Computed values

PBEsol gives cleavage through a sheet of Ge on Co sites in the (0001) plane of Co (P63/mmc) (4.78 Ge per nm² or 1 per 4 primitive cells of the plane, neutral cell, cut between atomic planes 1.98 Å apart) (remark: not checked against measurements) a change in the rigid work of separation per Ge atom (from the pure crystal's) of -1.02 eV, a peak traction (in rigid separation) of 31.9 GPa and a relative change in the peak traction (from the pure crystal's) of -12.2 %.